Calculated properties

When the recoil ejection of InF from the surface of initially bare amorphous InGaZnO4 surface modified by 7.7 added HF per nm² (outward-normal kick to the whole InF group, 3 In-O and 2 In-F bonds to the surface, In 1.80 Å below the highest atom, 1.16 nm² cell, 0 K) is calculated with DFT-r2SCAN (remark: a learned potential made the glass), the mean indium-oxygen bond length to the surface before the kick is 2.13 Å, the mean indium-fluorine bond length to the surface before the kick is 2.25 Å, the intragroup In-F bond length before the kick is 2.05 Å, the sum of Bader charges over the group's atoms prior to recoil is 1.30 e, the atoms-in-molecules (AIM) charge on the kicked In before the impulse is 2.06 e and the mean Bader charge on the bonded F neighbors before the kick is -0.79 e.